crystal & case & theory & remark & activation barrier (from the adsorbed state) [eV] & transition-state energy (relative to the separated reactants) [eV] & reverse barrier (from the adsorbed products) [eV] \\
\hline
α-cristobalite SiO2(101) surface with 4.9 Si-H groups per nm² & etch step (*O)3SiH + HF(g) + H2O(g) → (*O)2SiHF + *OH + H2O(g) (HF breaking the Si-O back bond, with H2O as the proton's relay), 1.63 nm² cell & HSE06-D3(BJ)//r2SCAN+rVV10 & r2SCAN+rVV10 missed its lab check on barriers & 0.95 & 0.19 & 0.54 \\